{"compound": "α-quartz SiO2(0001) with a geminal silanol surface concentration of 9.7 × 10¹⁴ cm⁻²", "system": "surface O atom (bonded to Si; accepting an H bond from N, accepting an H bond from O; level with the adsorbate-free surface's top heavy atom) beside reacted HNEtMe (turned into C3H10N (with H from the slab, with no bond to the surface)), coverage 0.70 per nm²", "method": "HSE06 ΔSCF on r²SCAN+rVV10 geometries", "remark": "its lab check passed, but had no case like this; other products may be lower", "core-level O 1s binding energy (from the vacuum level of the adsorbate-free surface, calibrated to one measured line) [eV]": 536.02, "core-level O 1s binding-energy shift (relative to the substrate's own line) [eV]": -1.96}